PdNb$_3$ (Pm$\bar{3}$n, no. 223) / DFT-PBEsol (remark: without LO-TO splitting) / maximum zone-center phonon frequency (no LO-TO splitting) 242 cm-1
VNbCs$_2$S$_4$ (P$\bar{6}$m2, no. 187) / DFT-r2SCAN (remark: without LO-TO splitting) / maximum zone-center phonon frequency (no LO-TO splitting) 397 cm-1
PuCo2 (Fd-3m) / DFT-PBEsol (remark: doubtful; without LO-TO splitting) / maximum zone-center phonon frequency (no LO-TO splitting) 288 cm-1
W$_4$Ta$_3$ (I4/mmm, no. 139) / PET-OMat-S (machine-learned potential) (remark: without LO-TO splitting) / maximum zone-center phonon frequency (no LO-TO splitting) 197 cm-1
AlFeSi$_2$ (Cmcm, no. 63) / PET-OMat-S (machine-learned potential) (remark: without LO-TO splitting) / maximum zone-center phonon frequency (no LO-TO splitting) 382 cm-1
ZrSiS4 (I41/a) / SevenNet-l3i5 (machine-learned potential) (remark: without LO-TO splitting) / maximum zone-center phonon frequency (no LO-TO splitting) 476 cm-1
Co$_2$Fe$_2$Si (R$\bar{3}$m, no. 166) / DFT-r2SCAN (remark: without LO-TO splitting) / maximum zone-center phonon frequency (no LO-TO splitting) 338 cm-1
AlFeCuTi (F$\bar{4}$3m, no. 216) / PET-OMat-S (machine-learned potential) (remark: without LO-TO splitting) / maximum zone-center phonon frequency (no LO-TO splitting) 305 cm-1
L10 FeNi (P4/mmm, no. 123), ε_[110] = +2.25%, uniaxial / DFT-PBEsol (remark: without LO-TO splitting) / maximum zone-center phonon frequency (no LO-TO splitting) 301 cm-1
Co$_4$CuNi$_2$Pt (P4mm, no. 99) / EAM (force field) (remark: without LO-TO splitting) / maximum zone-center phonon frequency (no LO-TO splitting) 306 cm-1
PdOsSc$_2$ (P4/mmm, no. 123) / DFT-PBEsol (remark: without LO-TO splitting) / maximum zone-center phonon frequency (no LO-TO splitting) 334 cm-1
FeHfScGe$_2$ (C2/m, no. 12) / DFT-PBEsol (remark: without LO-TO splitting) / maximum zone-center phonon frequency (no LO-TO splitting) 345 cm-1